crystal & space group & theory & result \\
\hline
CuLi$_{13}$K$_{2}$Si$_{4}$O$_{16}$ & C2/m & HSE06 & theoretical smallest direct gap 4.62 eV \\
AlOs$_{4}$Si$_{3}$ & Im$\bar{3}$m & r²SCAN & V/N 12.8 Å^3/atom \\
Ru$_{3}$Th & Cmcm & r²SCAN & K$_{0}$ 160 GPa \\
Cd$_{15}$HgGe$_{16}$N$_{32}$ & P1 & r2SCANh & net spin moment 0.00 μB/atom \\